Calculated properties

TaRu3 (Pm-3m), +1% uniaxial strain along [110] by DFT-LDA (remark: doubtful: the k-mesh, or the interpolation on it, may be too coarse) => energy relative to the unstrained cell 1.518 meV/atom, uniaxial stress, positive in tension 3.878 GPa
MoWS2Se2 (P-6m2, #187), ε_biax = -1.5% in the (0001) plane by PET-OMat-S+D3(BJ) (machine-learned potential) => energy relative to the unstrained cell 6.570 meV/atom, mean in-plane stress, positive in tension -3.860 GPa
FePt2Ni (P4/mmm), +1.2% uniaxial strain along [001] by MACE-MPA-0 (machine-learned potential) => energy relative to the unstrained cell 0.852 meV/atom, uniaxial stress, positive in tension 1.739 GPa
cubic perovskite SnPbO3 (Pm-3m, #221), +2% [001] uniaxial strain, lateral dimensions fixed by CHGNet 0.3.0 (machine-learned potential) => energy relative to the unstrained cell 3.921 meV/atom, uniaxial stress, positive in tension 4.506 GPa
ZnMgO2 (C2/m, #12), +2% [001] uniaxial strain, lateral dimensions fixed by MACE-MPA-0 (machine-learned potential) => energy relative to the unstrained cell 3.466 meV/atom, uniaxial stress, positive in tension 5.490 GPa
SnSi3 (R3m, #160), ε_biax = +0.75% in the (0001) plane by PET-OMAD-S (machine-learned potential) => energy relative to the unstrained cell 1.213 meV/atom, mean in-plane stress, positive in tension 1.081 GPa
Ge2SiC (Cm), +4.5% uniaxial strain along [001], other dimensions held by PET-MAD-S 1.6 (machine-learned potential) => energy relative to the unstrained cell 21.97 meV/atom, uniaxial stress, positive in tension 9.245 GPa
In3AlN4 (Pm), -1.5% biaxial strain in the (100) plane by PET-OMat-S (machine-learned potential) => energy relative to the unstrained cell 5.857 meV/atom, mean in-plane stress, positive in tension -4.345 GPa
MoNbN2 (Imm2, #44), +3% (001) biaxial strain, out-of-plane dimension fixed by MACE-MPA-0 (machine-learned potential) => energy relative to the unstrained cell 48.91 meV/atom, mean in-plane stress, positive in tension 22.69 GPa
WMoSe2Te2 (P3m1), -1.6% uniaxial strain along [1-100] by MACE-MPA-0+D3(BJ) (machine-learned potential) => energy relative to the unstrained cell 2.345 meV/atom, uniaxial stress, positive in tension -2.083 GPa
CaCu5-type YCu5 (P6/mmm), -1% biaxial strain in the (0001) plane by optB88-vdW => energy relative to the unstrained cell 1.907 meV/atom, mean in-plane stress, positive in tension -1.944 GPa
IrNi3Ge2Si2 (Pm), +3% biaxial strain in the (001) plane by MACE-MPA-0 (machine-learned potential) => energy relative to the unstrained cell 15.43 meV/atom, mean in-plane stress, positive in tension 5.792 GPa
SnTi2Ba3O9 (Cmmm, #65), -1.2% uniaxial deformation along [100] by GGA-PBE => energy relative to the unstrained cell 1.552 meV/atom, uniaxial stress, positive in tension -3.091 GPa
AgNiY2Mg (Cmmm, #65), ε_biax = +3% in the (100) plane by BLYP => energy relative to the unstrained cell 13.24 meV/atom, mean in-plane stress, positive in tension 2.782 GPa
InGaS2 (P-6m2), +4.5% biaxial strain in the (0001) plane by optB88-vdW => energy relative to the unstrained cell 28.91 meV/atom, mean in-plane stress, positive in tension 3.693 GPa
Zn3MgS4 (P3m1, #156), ε_biax = -1.5% in the (0001) plane by GGA-PBE => energy relative to the unstrained cell 4.095 meV/atom, mean in-plane stress, positive in tension -1.937 GPa
rutile SnO2 (P42/mnm), +2.4% biaxial strain in the (110) plane, other dimensions held by GGA-PBE => energy relative to the unstrained cell 19.75 meV/atom, mean in-plane stress, positive in tension 10.21 GPa
rock-salt TiN (Fm-3m), +2% uniaxial strain along [001], other dimensions held by MEAM (force field) => energy relative to the unstrained cell 7.336 meV/atom, uniaxial stress, positive in tension 11.90 GPa
ZrTiO4 (Cm), +0.8% uniaxial strain along [010] by rigid-ion Morse (force field) => energy relative to the unstrained cell 0.684 meV/atom, uniaxial stress, positive in tension 2.058 GPa
Ga5In2P7 (R3m, #160), +3% uniaxial deformation along [1-100] by PET-OMAD-S+D3(BJ) (machine-learned potential) => energy relative to the unstrained cell 6.242 meV/atom, uniaxial stress, positive in tension 3.163 GPa
HgCuSBr (Pmma, #51), ε_biax = +1% in the (100) plane by DFT-LDA => energy relative to the unstrained cell 0.748 meV/atom, mean in-plane stress, positive in tension 0.534 GPa
L12 Ni3Fe (Pm-3m, #221), +2% (001) biaxial strain, out-of-plane dimension fixed by EAM (force field) => energy relative to the unstrained cell 14.47 meV/atom, mean in-plane stress, positive in tension 10.05 GPa
Ga8SrBa (C2/m, #12), -2% uniaxial deformation along [100] by PET-MAD-S 1.6 (machine-learned potential) => energy relative to the unstrained cell 2.365 meV/atom, uniaxial stress, positive in tension -1.784 GPa
Ge3Si5 (Pmm2, #25), ε_biax = +1% in the (001) plane by r²SCAN => energy relative to the unstrained cell 2.184 meV/atom, mean in-plane stress, positive in tension 1.649 GPa